crystal; symmetry; method; wavenumber of the lowest-lying optical phonon at the Brillouin zone centre (negative if imaginary) [1/cm]
Al₂Bi₃In₂P; R3m; PET-OMAD-S (machine-learned potential); 22.42